Computed values

formula & system & theory & remark & result \\
\hline
dimer-reconstructed Si(100)-(2×1) surface, each dimer atom capped by one H, after uptake of 3.4 HCl nm⁻² & 1.18 nm² cell & r²SCAN+rVV10 & a rebuilt layer, which a real surface needn't reach & pre-modification mean Bader charge, lifted surface Si bonded to 3 added Cl 0.68 e; post-modification mean Bader charge, lifted surface Si bonded to 3 added Cl 1.88 e; avg. d(Si–Si) of intact backbonds before modification (lifted surface Si bound to 3 added Cl) 2.408 Å; average length of the intact Si–Si back bonds after surface modification, for a lifted surface Si bonded to 3 added Cl 2.349 Å \\
a rearranged form of bare monoclinic HfO2(001), after adsorbing 11.4 HBr per nm² & 1.05 nm² cell & r²SCAN+rVV10 & a rebuilt layer, which a real surface needn't reach & average Bader charge, before surface modification, on surface Hf atoms that receive 1 added Br 2.65 e; mean net atomic charge (Bader) after modification, surface Hf with 1 added Br neighbors 2.72 e; mean Hf–O back-bond length before modification, for back bonds that stay intact, surface Hf bonded to 1 of the added Br 2.087 Å; mean d(Hf–O) of intact back bonds, post-modification, surface Hf with 1 added Br 2.131 Å \\